At the harmonic transition-state theory on rev-vdW-DF2 level, H2 dissociation (H2* → 2 H*) on Ir(111) with 1.9 preadsorbed CH2CHCH2 per nm² (periodic surface cell of 1.03 square nanometres) (remark: this method missed its lab check on clean surfaces' barriers; the saddle is mainly another motion than the bond's breaking) shows a log10 of the forward rate constant in s⁻¹ at 200 °C of 10.4, a log10 of the forward rate constant in s⁻¹ at 300 °C of 10.7, a log10 of the forward rate constant in s⁻¹ at 400 °C of 10.8, a common logarithm of the rate constant of the back reaction in s⁻¹ per site, at 300 °C and unit coverages of 5.6 and a base-10 logarithm of the reaction probability per incident gas molecule at 300 °C, if not blocked by the layer of -1.7.

At the harmonic transition-state theory on RPBE//rev-vdW-DF2 level, the step Si2H6* + I* → SiH3SiH2* + HI* on the Si-terminated (112) facet of the tetragonal phase of MoSi2 shows a log10(kf/s⁻¹) at 200 °C, per site at unit coverages of -1.6, a log10(kf/s⁻¹) at 300 °C, per site at unit coverages of 0.8, a log10(kf/s⁻¹) at 400 °C, per site at unit coverages of 2.5 and a common logarithm of the rate constant of the back reaction in s⁻¹ per site, at 300 °C and unit coverages of 6.2.

At the harmonic transition-state theory on RPBE//rev-vdW-DF2 level, the conversion of adsorbed MoO2Cl2 and adsorbed silicon into adsorbed MoO2Cl and adsorbed SiCl on Mo(111) shows a log10(kf/s⁻¹) at 200 °C, per site at unit coverages of 10.1, a log10(kf/s⁻¹) at 300 °C, per site at unit coverages of 10.6 and a log10(kf/s⁻¹) at 400 °C, per site at unit coverages of 10.9.

According to harmonic transition-state theory on RPBE//rev-vdW-DF2, surface decomposition of CHC* to C2* + H* on the Si termination of NiSi2(111) has a log10 of the forward rate constant in s⁻¹ at 200 °C of -0.1, a log10 of the forward rate constant in s⁻¹ at 300 °C of 2.2, a log10 of the forward rate constant in s⁻¹ at 400 °C of 3.9 and a common logarithm of the rate constant of the back reaction in s⁻¹ per site, at 300 °C and unit coverages of 6.1.

At the harmonic transition-state theory on optB88-vdW//rev-vdW-DF2 level, Al(CH3CH(CH2)CH3)2(acac)* → Al(CH3CH(CH2)CH3)2* + acac* on the Al/Rh-terminated RhAl(110) surface (acac: acetylacetonate) (remark: the same calculation in rev-vdW-DF2 missed its lab check on barriers; the barrier may be too low, as DFT didn't follow the whole path; DFT didn't follow the whole path) shows a log10 of the forward rate constant in s⁻¹ at 200 °C of 5.6, a log10 of the forward rate constant in s⁻¹ at 300 °C of 7.4, a log10 of the forward rate constant in s⁻¹ at 400 °C of 8.8, a common logarithm of the rate constant of the back reaction in s⁻¹ per site, at 300 °C and unit coverages of 9.3 and a log10 of the reactive uptake coefficient per gas-surface collision at T = 300 °C of 0.0.

At the harmonic transition-state theory on RPBE//rev-vdW-DF2 level, the elementary step Ta(CH3O)(NH)* → Ta(CH3OH)N* on the N termination of ε-TaN(10-11) shows a log10 of the forward rate constant in s⁻¹ at 200 °C of -10.7, a log10 of the forward rate constant in s⁻¹ at 300 °C of -6.7, a log10 of the forward rate constant in s⁻¹ at 400 °C of -3.8 and a 300 °C reverse rate constant, log10(k/s⁻¹) of 7.2.

According to harmonic transition-state theory on optB88-vdW//rev-vdW-DF2, SiHBr* → SiH* + Br* on the Si/Ti-terminated C54-TiSi2(131) surface (lattice parameters a < b < c) (remark: the same calculation in rev-vdW-DF2 missed its lab check on barriers) has a log10 of the forward rate constant in s⁻¹ at 200 °C of 12.4, a log10 of the forward rate constant in s⁻¹ at 300 °C of 12.4, a log10 of the forward rate constant in s⁻¹ at 400 °C of 12.5 and a common logarithm of the rate constant of the back reaction in s⁻¹ per site, at 300 °C and unit coverages of 6.0.

According to harmonic transition-state theory on optB88-vdW//rev-vdW-DF2, the reaction RhCp(CO)2* → RhCp(CO)* + CO* on Rh(111) precovered with 12.7 H per nm² (periodic surface cell of 1.57 square nanometres) (remark: the same calculation in rev-vdW-DF2 missed its lab check on clean surfaces' barriers; may be too fast, as any rise to the separated fragments isn't counted) has a log10 of the forward rate constant in s⁻¹ at 200 °C of 11.7, a log10 of the forward rate constant in s⁻¹ at 300 °C of 11.9, a log10 of the forward rate constant in s⁻¹ at 400 °C of 12.1 and a base-10 logarithm of the reaction probability per incident gas molecule at 300 °C, if not blocked by the layer of 0.0.

At the harmonic transition-state theory on r2SCAN+rVV10//rev-vdW-DF2 level, the reaction Al(CH3CH(CH3)O)(N(CH3)2)2* → Al(CH3CH(CH3)O)(N(CH3)2)* + N(CH3)2* on Al-terminated Al3Ti(110) (remark: the same calculation in rev-vdW-DF2 missed its lab check on barriers) shows a log10 of the forward rate constant in s⁻¹ at 200 °C of 6.5, a log10 of the forward rate constant in s⁻¹ at 300 °C of 7.8, a log10 of the forward rate constant in s⁻¹ at 400 °C of 8.7, a common logarithm of the rate constant of the back reaction in s⁻¹ per site, at 300 °C and unit coverages of 6.1 and a log10 of the reactive uptake coefficient per gas-surface collision at T = 300 °C of 0.0.

According to harmonic transition-state theory on RPBE//rev-vdW-DF2, the decomposition of chemisorbed or physisorbed SiFI2 to surface-bound SiI2 and F on Ni/Si-terminated NiSi(111) (remark: no saddle was found on the path) has a log10 of the forward rate constant in s⁻¹ at 200 °C of 8.8, a log10 of the forward rate constant in s⁻¹ at 300 °C of 9.6 and a log10 of the forward rate constant in s⁻¹ at 400 °C of 10.2.

According to harmonic transition-state theory on r2SCAN+rVV10//rev-vdW-DF2, the reaction SiH2SiH2* → 2 SiH2* on Si-terminated MnP-type RhSi(011) (axes b < a < c) (remark: the same calculation in rev-vdW-DF2 missed its lab check on barriers) has a log10 of the forward rate constant in s⁻¹ at 200 °C of 7.4, a log10 of the forward rate constant in s⁻¹ at 300 °C of 8.5, a log10 of the forward rate constant in s⁻¹ at 400 °C of 9.2 and a common logarithm of the rate constant of the back reaction in s⁻¹ per site, at 300 °C and unit coverages of 5.4.

According to harmonic transition-state theory on r2SCAN+rVV10//rev-vdW-DF2, the reaction CH3CH(CH3)OH* → CH3CH(CH3)O* + H* on Ru(0001) precovered with 1.9 (EtCp) per nm² (1.59 nm² cell) (remark: the same calculation in rev-vdW-DF2 missed its lab check on clean surfaces' barriers; may be too fast, as any rise to the separated fragments isn't counted) has a log10 of the forward rate constant in s⁻¹ at 200 °C of 9.4, a log10 of the forward rate constant in s⁻¹ at 300 °C of 10.0 and a log10 of the forward rate constant in s⁻¹ at 400 °C of 10.4.